RhCaSi (P4/nmm) by HSE → N(E) within ~0.2 eV of EF 0.401 states/eV per atom
V2SiMoC4 (P3m1) by r²SCAN → N(E) within ~0.2 eV of EF 0.499 states/eV per atom
MoMn2Al (Fm-3m), -1.5% biaxial strain in the (001) plane by rVV10 → N(E) within ~0.2 eV of EF 0.802 states/eV per atom, average electron speed at the Fermi level 2.340 10⁵ m/s, spin polarisation in the vicinity of the Fermi level -75.61 %, maximum local spin moment 0.649 μB, elastic strain energy 6.671 meV per atom, half-trace of the in-plane stress tensor (compression negative) -5.403 GPa
MnNi2 (Fd-3m) by HSEsol (remark: not the ground state) → N(E) within ~0.2 eV of EF 0.503 states/eV per atom, spin polarisation in the vicinity of the Fermi level -55.81 %, maximum local spin moment 4.282 μB
MoO₂I₂ (C2/c), at 6 GPa by OFR2 → N(E) within ~0.2 eV of EF 0.135 states/eV per atom
AlGa₂Hf (I4/mmm), on the lattice of TaGa2Al by r²SCAN → N(E) within ~0.2 eV of EF 0.253 states/eV per atom, average electron speed at the Fermi level 7.772 10⁵ m/s, ħω_p (directional average) 5.399 eV, bare in-plane plasma frequency ωp,ab 5.464 eV, c-axis Drude plasma frequency 5.268 eV, product of resistivity and electron mean free path, averaged over directions 14.69 10⁻¹⁶ Ω m²
Al₃Ni₅ (Im-3m) by r²SCAN+rVV10 → N(E) within ~0.2 eV of EF 0.567 states/eV per atom
Ga₃Cu₂Sr (P6/mmm), on the lattice of SrPd2Ga3 by GGA-PBEsol → N(E) within ~0.2 eV of EF 0.303 states/eV per atom, ħω_p (directional average) 6.065 eV, bare in-plane plasma frequency ωp,ab 6.034 eV, c-axis Drude plasma frequency 6.127 eV, product of resistivity and electron mean free path, averaged over directions 12.78 10⁻¹⁶ Ω m², ρ0λ within the basal plane 12.78 10⁻¹⁶ Ω m²
AgYScAl (F-43m) by LDA → N(E) within ~0.2 eV of EF 0.968 states/eV per atom, average electron speed at the Fermi level 2.453 10⁵ m/s, isotropic shear modulus μ (Hill approximation) 29.04 GPa, modulus of elasticity (Hill average) 78.14 GPa, elastic constant C11 103.4 GPa, elastic constant C12 74.67 GPa
NiFe₂Hf₃ (P4/mmm), +3% uniaxial strain along [100], other dimensions held by GGA-PBEsol → N(E) within ~0.2 eV of EF 0.870 states/eV per atom, tension-positive uniaxial stress 8.118 GPa
PtZrSSe₃ (P3m1), +2.25% biaxial strain in the (0001) plane by rVV10 → N(E) within ~0.2 eV of EF 0.145 states/eV per atom, elastic strain energy 10.40 meV per atom, half-trace of the in-plane stress tensor (compression negative) 3.077 GPa
Lu2IrNi3 (R-3m) by HSE → N(E) within ~0.2 eV of EF 0.516 states/eV per atom, isotropic shear modulus μ (Hill approximation) 52.36 GPa, modulus of elasticity (Hill average) 141.2 GPa, elastic constant C11 234.8 GPa, elastic constant C12 129.8 GPa, elastic constant C13 108.0 GPa
GaZnAuSr (R3m) by WC → N(E) within ~0.2 eV of EF 0.599 states/eV per atom, average electron speed at the Fermi level 5.022 10⁵ m/s
WHfO₄ (Cmmm) by GGA-PBEsol → N(E) within ~0.2 eV of EF 0.732 states/eV per atom, isotropic shear modulus μ (Hill approximation) 74.47 GPa, modulus of elasticity (Hill average) 203.1 GPa, ν (Hill average) 0.364, polycrystalline longitudinal elastic wave velocity vl 5.910 km/s, polycrystalline transverse sound velocity 2.735 km/s
2H-TaS₂ (P6₃/mmc), +3% uniaxial strain along [11-20], other dimensions held by LDA → N(E) within ~0.2 eV of EF 0.807 states/eV per atom, elastic strain energy 9.958 meV per atom, tension-positive uniaxial stress 5.859 GPa
Ni₂Cr (Immm), on the lattice of MoNi2 by HISS → N(E) within ~0.2 eV of EF 0.622 states/eV per atom, average electron speed at the Fermi level 4.777 10⁵ m/s
Al₄ZnTi₅ (P4/mmm) by LDA → N(E) within ~0.2 eV of EF 0.935 states/eV per atom
Sc₂BaAs₂ (I4/mmm) by r²SCAN+SOC → N(E) within ~0.2 eV of EF 0.948 states/eV per atom
CoRhFeSi (F-43m) by r²SCAN+SOC → N(E) within ~0.2 eV of EF 0.658 states/eV per atom, maximum local spin moment 3.214 μB, largest orbital moment magnitude on any atom 0.058 μB
Si₃C (P3m1) by GFN1-xTB (tight binding) → N(E) within ~0.2 eV of EF 0.047 states/eV per atom
Ga₂NAs (R3m) by r²SCAN → N(E) within ~0.2 eV of EF 0.110 states/eV per atom, product of resistivity and electron mean free path, averaged over directions 57.68 10⁻¹⁶ Ω m², ρ0λ within the basal plane 46.01 10⁻¹⁶ Ω m², ρ0λ along c 117.1 10⁻¹⁶ Ω m²
In₅N₂As₃ (R3m), at 3 GPa by vdW-DF3-opt1 → N(E) within ~0.2 eV of EF 0.105 states/eV per atom
half-Heusler NbCoSb by MS1 → N(E) within ~0.2 eV of EF 1.258 states/eV per atom, average electron speed at the Fermi level 2.539 10⁵ m/s
L12 Rh₃Ta, -1.2% uniaxial strain along [110] by HSE → N(E) within ~0.2 eV of EF 0.333 states/eV per atom, average electron speed at the Fermi level 7.028 10⁵ m/s, elastic strain energy 3.115 meV per atom, tension-positive uniaxial stress -5.847 GPa
Sn₄AgIr (P4/mmm) by HSEsol+SOC → N(E) within ~0.2 eV of EF 0.399 states/eV per atom
Ga₂Ag₃ (P-3m1) by HISS+SOC → N(E) within ~0.2 eV of EF 0.188 states/eV per atom
Pd₂Pt₂Co (I4mm) by r²SCAN → N(E) within ~0.2 eV of EF 1.088 states/eV per atom, spin polarisation in the vicinity of the Fermi level -41.96 %, maximum local spin moment 2.262 μB
MoWNb₂ (Cmm2) by optB88-vdW → N(E) within ~0.2 eV of EF 0.664 states/eV per atom, average electron speed at the Fermi level 6.165 10⁵ m/s
Sc2SiTe (R-3m), +2% biaxial strain in the (10-10) plane by TPSS → N(E) within ~0.2 eV of EF 0.202 states/eV per atom, average electron speed at the Fermi level 5.306 10⁵ m/s
ZrTi2SSe5 (Cm) by r²SCAN+rVV10 → N(E) within ~0.2 eV of EF 0.104 states/eV per atom
RuTaC (P-62m), on the lattice of ZrRuC by MS0 → N(E) within ~0.2 eV of EF 0.575 states/eV per atom
CuZrGe₂ (P4/nmm) by HSE12s (remark: doubtful: the k-mesh, or the interpolation on it, may be too coarse) → N(E) within ~0.2 eV of EF 0.345 states/eV per atom